First-principles data

When a (100) slab of IrSbS in No. 29 (6.0 Å film) is calculated with PBEsol, the surface energy is 1.24 J/m².
When a (010) slab of Co2FeScSb2 in No. 31 (8.2 Å film) is calculated with r²SCAN (remark: doubtful), the surface energy is 1.43 J/m².
We ran LDA on a (001) slab of IrSrSi in No. 198 (9.7 Å film) (remark: doubtful: it includes the strain energy of another functional's geometry) and found that its surface energy is 1.28 J/m².
We ran HSE06 on a (100) slab of SrO3 in No. 41 (17.6 Å film) and found that its surface energy is 0.48 J/m².
We ran HSE06 on a (001) slab of AlAg2 in No. 129 (12.0 Å film) (remark: doubtful: it includes the strain energy of another functional's geometry) and found that its surface energy is 1.25 J/m².
When the (100) surface of TiIrAu in C2/m (17.4 Å film) is calculated with r2SCAN+SOC (remark: doubtful: it includes the strain energy of another functional's geometry), the surface energy is 2.01 J/m².
When the (010) surface of Cd4HgSeTe4 in Cm (9.1 Å film) is calculated with r²SCAN, the surface energy is 0.25 J/m².
We ran LDA on the (100) surface of PdZn3 in I4/mmm (9.2 Å film) (remark: doubtful: it includes the strain energy of another functional's geometry) and found that its surface energy is 1.63 J/m².
We ran HSE06 on a (010) slab of Sn3GaPt2Ca2 in No. 8 (6.6 Å film) (remark: doubtful: it includes the strain energy of another functional's geometry) and found that its surface energy is 0.93 J/m².
When a (0001) slab of Zn3Au3Ca in No. 176 (10.5 Å film) is calculated with HSE12 (remark: doubtful: it includes the strain energy of another functional's geometry), the surface energy is 0.84 J/m².
When a (100) slab of InZr2Mg in No. 139 (6.5 Å film) is calculated with PBEsol, the surface energy is 1.52 J/m².
We ran PBEsol on a (100) slab of SnNi2LaP in No. 129 (6.4 Å film) and found that its surface energy is 1.24 J/m².